Formula  Case  Method  Remark  q_Bader(attacked Sr) [e]  Atoms-in-molecules (AIM) net charge of the leaving oxygen [e]  QTAIM charge of the molecule's O atom [e]  Partial charge (Bader) on the transferred H [e]
SrTiO3 (amorphous)  reaction Sr-O + H2O → Sr-OH + H-O of one molecule with one Sr-O bond, at one 2.59 Å bond picked as typical, with the attacked Sr bonded to 7 O, and the leaving O to 1 Ti and 3 Sr at angles of 89°, 97° and 110° to the bond, with the molecule beside it, before it reacts  r2SCAN+rVV10  a learned potential made the glass; other bonds change too  1.58  -1.28  -1.37  0.65